First-principles data

At the LDA level, the (010) surface of Au2GaSn2 in Cmc21 (13.0 Å film) shows a theoretical VBM–CBM gap of 0.00 eV. At the PBEsol level, the (10-10) surface of Mg2YPd4Al in R-3m (6.5 Å film) shows a theoretical VBM–CBM gap of 0.00 eV. According to HSE06, a (010)-oriented surface of monoclinic Pd<sub>2</sub>AsTe in #14 (6.4 Å film) has a theoretical VBM–CBM gap of 0.00 eV. At the HSE06 level, trigonal NiCu<sub>2</sub>Zn<sub>3</sub> in #164 shows a theoretical VBM–CBM gap of 0.00 eV.